formula	functional	remark	result
Ni(111) on ScB2(10−11) (aluminium diboride structure)	r2SCAN+rVV10	this method failed its lab check	work of interfacial separation per unit area 4.04 J/m²; Wad (capped at 2γ_metal) 4.04 J/m²; Young–Dupré contact angle 51 degrees
film of CdSnAs₂(110) [I-42d] on GaSb(110) [F-43m]	r2SCAN+rVV10 with dielectric-dependent hybrid r2SCAN band edges	not checked against measurements	valence-band edge of CdSnAs₂ above that of GaSb -0.50 eV; conduction-band edge of CdSnAs₂ above that of GaSb -0.88 eV